DFT results

| Compound | Symmetry | Case | Theory | Remark | Enthalpy of formation [eV per atom] |
|---|---|---|---|---|---|
| AuCuSnBi | Pmm2, orthorhombic | - | GGA-PBE | - | 0.0 |
| Ge₇Sn₃ | Imm2, orthorhombic | - | PET-OMat-S (machine-learned potential) | - | 0.0 |
| luzonite-type InGa₃N₄ | - | - | r²SCAN | - | -0.5 |
| Au₄BrCl₃ | Imm2, orthorhombic | - | r2SCAN+D3(BJ) | doubtful: it includes the strain energy of another functional's geometry | -0.3 |
| In₂Al₂As₃Sb | Pmm2, orthorhombic | - | r²SCAN | - | -0.4 |
| NbSe2 | P63/mmc | sheet, 1 layer | SevenNet-l3i5 (machine-learned potential) | doubtful: it includes the strain energy of another functional's geometry | -0.8 |
| Sr₃Ca₃Hg₄ | Amm2, orthorhombic | - | rSCAN | doubtful: it includes the strain energy of another functional's geometry | -0.5 |
| Sc₂V | P-6m2, hexagonal | - | PET-OMat-S (machine-learned potential) | - | 0.3 |
| Nb4C4N | Cm | - | PET-OMat-S (machine-learned potential) | - | -0.2 |
| GeSiN2O | P21 | - | LDA | doubtful: it includes the strain energy of another functional's geometry | -1.4 |
| Ti₅CoIn₂N₂ | I4/mmm, tetragonal | - | SevenNet-l3i5 (machine-learned potential) | not the ground state | -0.7 |
| HfSn₂S₅Se | Cm, monoclinic | two-dimensional (2D) nanosheet, 1 layer | r2SCAN+D3(BJ)+SOC | doubtful: it includes the strain energy of another functional's geometry | -0.9 |
| PTeAsSe₂ | Cm, monoclinic | two-dimensional (2D) nanosheet, 1 layer | PBE+D3(BJ) | - | 0.1 |
| HfSnSO₃ | Cm, monoclinic | - | r²SCAN | - | -2.3 |
| Ni₂SbAs | P-6m2, hexagonal | - | LDA | doubtful: it includes the strain energy of another functional's geometry | -0.3 |
| Ba₂SiGeO₆ | P2₁, monoclinic | - | MACE-MPA-0 (machine-learned potential) | - | -2.8 |
| InAl2As2Sb | P3m1 | - | GGA-PBEsol | - | -0.2 |
| Ga₂Al₃As₂Sb₂P | Cm, monoclinic | - | rSCAN | doubtful: it includes the strain energy of another functional's geometry | -0.4 |
| Ag₂As₂S₃Te₃ | Cm, monoclinic | - | GGA-PBE | - | 0.0 |
| In₄P₃N | P-43m, cubic | - | r²SCAN | - | -0.2 |
| Li2Ga2TaVS8 | C2/m | - | GGA-PBEsol | - | -0.9 |
| NiPdGeSi | Pm | - | GGA-PBE | doubtful: it includes the strain energy of another functional's geometry | -0.4 |
| InBP₂ | R3m, rhombohedral | - | GGA-PBEsol | - | 0.1 |
| LaYGeI₂ | R3m, rhombohedral | - | LDA | doubtful: it includes the strain energy of another functional's geometry | -1.5 |
| ScNbSe₄ | P2/m, monoclinic | - | rVV10 | doubtful: it includes the strain energy of another functional's geometry | -1.0 |
| Re₄S₅Se₃ | Pm, monoclinic | - | BLYP | doubtful: it includes the strain energy of another functional's geometry | -0.2 |
| InGaAl₂O₆ | R3, rhombohedral | - | r²SCAN | doubtful: it includes the strain energy of another functional's geometry | -2.6 |
| SnGeSe2 | Pmc21 | sheet, 1 layer | r2SCAN+rVV10 | doubtful: it includes the strain energy of another functional's geometry | -0.2 |
| Cs₂ClBr | R-3m, rhombohedral | - | GGA-PBEsol | doubtful: it includes the strain energy of another functional's geometry | -1.9 |
| AgAsO₂ | C2, monoclinic | - | GGA-PBEsol | - | -0.8 |
| MnSnCl₆ | R3, rhombohedral | - | rev-vdW-DF2 | - | -1.1 |
| In₄SbAs₃ | I-42m, tetragonal | - | r2SCAN+SOC | doubtful: it includes the strain energy of another functional's geometry | 0.0 |